formula	space group	system	theory	remark	result
BaCaSi	Pnma	(101) facet, top layer Ba, then Si, Ba and Ca	r2SCAN	-	directionally averaged tensile surface stress 0.3 N/m
ordered Sr0.8Ca0.2O	I4/m	Li dopant on a Sr site	r2SCAN with HSE06 band edges	further charges may be stable	zero-phonon transition energy for electron capture by the q = 0 defect 3.89 eV; Franck–Condon relaxation energy on electron trapping by the 0 charge state 0.92 eV; mean phonon energy of the q → q − 1 electron-capture transition with q = 0 43 meV; S (Huang–Rhys, lower bound) for e⁻ capture at q = 0 21.2; classical CC-diagram barrier to nonradiative electron trapping by a defect of charge 0 2.42 eV; emission peak energy for radiative electron capture in charge state 0 2.98 eV
NaCaSiO3(OH)	P21	H vacancy	r2SCAN with HSE06 band edges	-	emission linewidth at 300 K for electron capture by the 0 charge state 0.81 eV
Y2FeCoSi2	P-4m2	(001) facet, top layer Y, then Si	r2SCAN	-	displacement of surface yttrium atoms away from the middle of the slab -0.08 Å
ilmenite-type NiMnO3	R-3	(01-12) surface, ending in O over O and Ni	r2SCAN+U	-	surface energy γ 1.46 J m⁻²
Tb3Ru2Ge3	Cmcm	(001) facet, top layer TbGe, then Tb and, on the other side, top layer Tb, then Ru	r2SCAN	-	average surface energy 1.34 J m⁻²; average of the principal surface stresses (mean of both faces, tension positive) 1.1 N/m
La2PS	P4/mmm	(110) facet, top layer La2PS, then La2PS	r2SCAN+rVV10	-	directionally averaged tensile surface stress 1.1 N/m
(Ni0.625Mg0.375)2GeO4	Fd-3m	statistically disordered mixed crystal	r2SCAN+U	-	cell volume per atom 10.0 Å^3/atom
Mg3Au2Sn	P4/mmm	(001) surface, ending in half a plane of Sn over Mg	r2SCAN	-	directionally averaged tensile surface stress 0.2 N/m
Zn0.938Cu0.062O	P63mc	random alloy	r2SCAN	-	average sphere-integrated spin moment magnitude per Cu atom 0.65 μB
tetragonal barium molybdate	-	Cl dopant on an O site	r2SCAN with HSE06 band edges	-	unpaired electron count at charge +1 0.00; unpaired electron count at charge 0 1
In4Se	I4/m	(100) surface, ending in half a plane of Se over In	r2SCAN+rVV10	-	displacement of surface selenium atoms away from the middle of the slab -0.01 Å
Hg2P2O7·2H2O	P-1	Hg self-interstitial, in equilibrium with the host's decomposition products	r2SCAN with HSE06 band edges	further charges may be stable	midgap formation energy 1.58 eV
ilmenite silver bismuthate	-	(0001) facet, top layer Ag, then 3 O	r2SCAN	-	surface energy γ 0.28 J m⁻²
orthorhombic calcium silicon nitride	-	N vacancy, on the 8c site with fractional coordinates (0.2, 0.57, 0.41)	r2SCAN with HSE06 band edges	further charges may be stable	(+3/+1) level relative to the valence band maximum 1.34 eV; (+3/+1) level's depth below the conduction band minimum 3.41 eV; (+1/0) level relative to the valence band maximum 3.50 eV; (+1/0) level's depth below the conduction band minimum 1.25 eV; (0/-1) level relative to the valence band maximum 3.55 eV; (0/-1) level's depth below the conduction band minimum 1.19 eV
NaSnGeCl5	C2/c	-	r2SCAN+rVV10	-	energy above the hull (EAH) 55 meV/atom; E_coh 3.20 eV per atom; calculated density 2.92 g/cc; formation energy per atom including spin-orbit coupling -1.298 eV per atom